According to rev-vdW-DF2, molybdenum incorporated at one Si lattice site 0.4 Å beneath the ZrSi2(021) surface (Si-terminated) (axes c < a < b, Mo relaxes off the site) (remark: a host atom moved far off its site) has a Mo height above the topmost atoms of the clean surface of -2.10 Å, a Mo displacement from the ideal lattice site of 1.70 Å, a d_min(Mo–Si) of 2.38 Å, a d_min(Mo–Zr) of 2.79 Å, a Bader effective charge of Mo of -0.42 e and a maximum host-atom displacement Δr_max of 1.43 Å.